Calculated properties

| Formula | Space group | Case | Theory | Remark | Result |
|---|---|---|---|---|---|
| TaMo3S4Se4 | P3m1 | - | DFT-LDA | doubtful: it includes the strain energy of another functional's geometry | formation energy -0.86 eV per atom |
| AlGa₂InN₂P₂ | Pm | - | r²SCAN | - | formation energy -0.37 eV per atom |
| Cr2SiMoC4 | P3m1 | - | PET-OMat-S (machine-learned potential) | - | formation energy 0.31 eV per atom |
| BIn₂P₃ | I4̄m2 | - | PET-OMat-S (machine-learned potential) | without LO-TO splitting | ω_max(Γ) 585 cm-1 |
| GeLi₂Se₃ | Imm2 | +2% (001) biaxial strain | rSCAN | - | energy relative to the unstrained structure 2.614 meV atom⁻¹; mean in-plane stress (negative in compression) 0.907 GPa |
| CuO₆V₂ | P1̄ | uniaxial strain ε = +1% along [001] | r²SCAN | - | net magnetization 0.11 Bohr magnetons per atom |
| Ruddlesden-Popper O₄Sr₂Ti | I4/mmm | under +4.5% shear between [100] and [001] | r2SCAN+rVV10 | - | energy relative to the unstrained structure 6.197 meV atom⁻¹; stress in shear 3.269 GPa |
| ordered SiSe₁.₅S₀.₅ | C2 | - | LAK | doubtful: it includes the strain energy of another functional's geometry | formation energy -0.53 eV per atom |
| SiGe | R-3m | +2% biaxial strain in the (11-20) plane | Tersoff (force field) | - | lowest zone-center optical phonon frequency (negative if imaginary) 83.96 cm-1 |
| Ba₂O₆PbPt₂Sr | Cm | - | GGA-PBEsol | - | longitudinal sound speed in the polycrystalline material 4.271 km s⁻¹; transverse sound velocity vt of the polycrystalline aggregate 2.235 km s⁻¹; elastic-constant Debye temperature TD 294.0 K |
| La₂P | Pnnm | - | HSE | - | cell volume per atom 33.4 Å³/atom |
| AlGaO₈Sb₂ | P2 | -1% (001) biaxial strain | HSE06+BSE | - | BSE refractive index at 589 nm 2.024 |
| Na4AuIBrCl | P2/m | +0.8% uniaxial strain along [001] | PBE0 | - | computed direct gap Eg,dir 3.511 eV |
| Ga₂IrPdSr | I4̄m2 | - | PET-OMAD-S (machine-learned potential) | - | shear modulus (VRH average) 38.57 GPa; polycrystalline Young's modulus (Hill) 100.5 GPa; elastic constant C11 134.9 GPa; elastic constant C12 57.58 GPa; elastic constant C13 67.19 GPa; elastic constant C33 109.1 GPa |
| InNiSn | F4̄3m | - | TM | - | cell volume per atom 19.1 Å³/atom |
| KInO2 | R-3m | on the lattice of KLuO2 | WC | - | computed E_gap 1.95 eV |
| AgMgNaS₄Sn | I4̄ | - | r²SCAN | - | ε(0) 7.2 |
| AsPdSr | P6₃/mmc | - | r²SCAN | - | lowest zone-center optical phonon frequency (negative if imaginary) 61.96 cm-1 |
| Fe₇Mn | Fm3̄m | - | HSE | - | lowest zone-center optical phonon frequency (negative if imaginary) 108.9 cm-1 |
| MgNiPt₂ | Cmmm | under +4.5% shear between [010] and [100] | r2SCAN+rVV10 | - | electronic density of states near the Fermi level (within about 0.2 eV) 0.622 states/eV per atom; average vF 4.633 10⁵ m/s; spin polarization near the Fermi level -44.85 %; maximum local spin moment 0.844 Bohr magnetons; energy relative to the unstrained structure 10.10 meV atom⁻¹; stress in shear 5.103 GPa |
| C₂N₂Nb₃Zr | P4/mmm | constrained to the TiNb₃C₂N₂ lattice | r2SCAN+SOC | - | electronic density of states near the Fermi level (within about 0.2 eV) 0.346 states/eV per atom |
| CdGa₂O₄ | P4̄2m | -1.2% (001) biaxial strain | GGA-PBEsol | doubtful: two programs disagree under PBEsol | ne − no -0.025 |
| Na₅Sn₂ | R3̄m | - | HSE | - | computed E_gap 0.00 eV |
| B₂Ga₂LuY₃ | Cm | - | HSE | doubtful: the cell and its end members may not have kept one structure | formation energy referenced to the Cm phases of Y₃LuB₄ and Y₃LuGa₄ 197.3 meV atom⁻¹ |